Calculated properties

| formula | system | theory | remark | Arrhenius E_a of the reaction from the adsorbed state at 250 °C [eV] | decadic logarithm of the rate coefficient in s⁻¹ for reaction out of the adsorbed state at 250 °C | log10 of the reaction probability per impingement at T = 250 °C |
|---|---|---|---|---|---|---|
| amorphous HfO2 with 6.7 OH per nm² | reaction [C8H17S]* + Hf(NMe2)4 → NMe2* + [C8H17S]Hf(NMe2)3 (Hf(NMe2)4 = tetrakis(dimethylamido)hafnium) at a full inhibitor layer of 1-octanethiol (bound by OctSH + OH* → C8H17S* + H2O; 4.2 per nm²), 1.19 nm² cell, gas at 10 Pa | transition-state theory on ωB97M-V//r²SCAN+rVV10 | not checked against measurements; a higher saddle may lie on the way; from a constrained structure, not a true saddle; one patch of a glass that a learned potential made; with estimated vibrations | 2.49 | -16.5 | -29.8 |